DFT results

HSE06 (partly with r2SCAN force constants) + T-matrix and Boltzmann transport run on ZnInGaO4 (R3m), F on O's site, ordered model, (1 Ga + 3 Zn)-coordinated O site, charge +1, no free-carrier scattering, 1e20 defects/cm³, averaged over directions (remark: the same calculation in r2SCAN missed its lab check on dopants that give free carriers; the defect's scattering is probably a little low; the real, disordered material conducts heat much less well) finished: κ_L (300 K, boundary MFP 20 nm) = 5.34 W m-1 K-1, κ_L (300 K, boundary MFP 100 nm) = 9.18 W m-1 K-1, κ_L (300 K, boundary MFP 1000 nm) = 15.3 W m-1 K-1
PBEsol (partly with r2SCAN force constants) + T-matrix and Boltzmann transport run on zinc-blende InP (F-43m), Li on In's site, charge -2, no free-carrier scattering, 1e20 defects/cm³ (remark: the same calculation in r2SCAN missed its lab check on dopants that give free carriers; the change in the bonds probably reaches beyond the atoms calculated) finished: κ_lat at 300 K with the defects modeled as pure mass disorder = 28.4 W m-1 K-1
PBEsol (partly with r2SCAN force constants) + T-matrix and Boltzmann transport run on diamond cubic Si (Fd-3m), interstitial F (F_i), N_defect = 1e20 cm^-3, charge state -1, free-carrier scattering omitted (remark: the same calculation in r2SCAN missed its lab check on dopants that give free carriers) finished: κ_L (300 K, boundary MFP 20 nm) = 12.5 W m-1 K-1, κ_L (300 K, boundary MFP 100 nm) = 24.2 W m-1 K-1, κ_L (300 K, boundary MFP 1000 nm) = 42.7 W m-1 K-1
r2SCAN + T-matrix and Boltzmann transport run on wurtzite InN, Zn on the In site (Zn_In), defects of charge -1, no scattering by free electrons or holes, mean over crystal directions (remark: this method missed its lab check on dopants that give free carriers; the defect's scattering is probably a little low) finished: κ_L at 300 K with 1 × 10¹⁷ defects/cm³ = 118 W m-1 K-1, lattice thermal conductivity at 300 K for a defect concentration of 1 × 10¹⁸ cm⁻³ = 117 W m-1 K-1, κ_L at 300 K with 1 × 10¹⁹ defects/cm³ = 113 W m-1 K-1, phonon thermal conductivity at 300 K and a defect density of 1 × 10²⁰ cm⁻³ = 87.3 W m-1 K-1, lattice thermal conductivity κ_L (300 K, 1e21 defects/cm³) = 41.0 W m-1 K-1
PBEsol (partly with r2SCAN force constants) + T-matrix and Boltzmann transport run on rutile SnO2 (P4_2/mnm), Zr on the Sn site (Zr_Sn), uncharged defects at 1E20/cm3, mean over crystal directions (remark: the same calculation in r2SCAN missed its lab check) finished: κ_lat at 300 K with the defects modeled as pure mass disorder = 37.5 W m-1 K-1, κ_L (300 K, defect IFC perturbation only) = 34.7 W m-1 K-1
r2SCAN + T-matrix and Boltzmann transport run on wurtzite AlN (P63mc), interstitial Mg, charge +2, no free-carrier scattering, 1e20 defects/cm³, averaged over directions (remark: this method missed its lab check on dopants that give free carriers; the defect's scattering is probably a little low) finished: phonon thermal conductivity at 300 K including only the defect's force-constant perturbation and not its mass = 198 W m-1 K-1
PBEsol (partly with r2SCAN force constants) + T-matrix and Boltzmann transport run on 4H-SiC (P6_3mc), Mo on the Si site (Mo_Si), 4H, Si(k) site, q = +2, defect concentration 1×10²⁰ cm⁻³, free-carrier scattering neglected, directionally averaged (remark: the same calculation in r2SCAN missed its lab check on dopants that give free carriers; the defect's scattering is probably a little low; from a small supercell, whose images affect the defect strongly) finished: κ_L (300 K, boundary MFP 20 nm) = 23.4 W m-1 K-1, κ_L (300 K, boundary MFP 100 nm) = 46.2 W m-1 K-1, κ_L (300 K, boundary MFP 1000 nm) = 75.7 W m-1 K-1
HSE06 (partly with r2SCAN force constants) + Boltzmann transport (3- and 4-phonon and isotope scattering) run on zincite (ZnO), spherical average (remark: not checked against measurements) finished: κ_L (300 K, boundary MFP 20 nm) = 11.0 W m-1 K-1, κ_L (300 K, boundary MFP 100 nm) = 22.6 W m-1 K-1, κ_L (300 K, boundary MFP 1000 nm) = 39.4 W m-1 K-1
PBEsol (partly with r2SCAN force constants) + T-matrix and Boltzmann transport run on bixbyite In2O3 (Ia-3), Au on the In site (Au_In), In site with S6 symmetry, charge state +2, free-carrier scattering neglected (remark: the same calculation in r2SCAN missed its lab check on dopants that give free carriers; the defect's scattering is probably a little low) finished: κ_L at 300 K with 1 × 10¹⁷ defects/cm³ = 12.8 W m-1 K-1, lattice thermal conductivity at 300 K for a defect concentration of 1 × 10¹⁸ cm⁻³ = 12.8 W m-1 K-1, κ_L at 300 K with 1 × 10¹⁹ defects/cm³ = 12.7 W m-1 K-1, phonon thermal conductivity at 300 K and a defect density of 1 × 10²⁰ cm⁻³ = 11.6 W m-1 K-1, lattice thermal conductivity κ_L (300 K, 1e21 defects/cm³) = 7.53 W m-1 K-1
PBEsol (partly with r2SCAN force constants) + T-matrix and Boltzmann transport run on beta-Si3N4, Na on the Si site (Na_Si), defects of charge -3, no scattering by free electrons or holes, mean over crystal directions (remark: the same calculation in r2SCAN missed its lab check on dopants that give free carriers; the defect's scattering is probably a little low; rough, as it's largely extrapolated to long waves; this method makes the pure crystal's conductivity far too high) finished: lattice thermal conductivity κ_L (300 K, 1e21 defects/cm³) = 17.2 W m-1 K-1
r2SCAN + T-matrix and Boltzmann transport run on cubic diamond (C), Mo at a substitutional site (Mo_C), neutral defect with 2 unpaired electrons (remark: this method missed its lab check; leaves out scattering by the defect's spin or reorientation; rough, as it's largely extrapolated to long waves) finished: lattice thermal conductivity κ_L (300 K, 1e21 defects/cm³) = 116 W m-1 K-1
PBEsol (partly with r2SCAN force constants) + T-matrix and Boltzmann transport run on rock-salt MgO, Sc on the Mg site (Sc_Mg), N_defect = 1e20 cm^-3, charge state +1, free-carrier scattering omitted (remark: the same calculation in r2SCAN missed its lab check on dopants that give free carriers) finished: κ_lat at 300 K with the defects modeled as pure mass disorder = 49.3 W m-1 K-1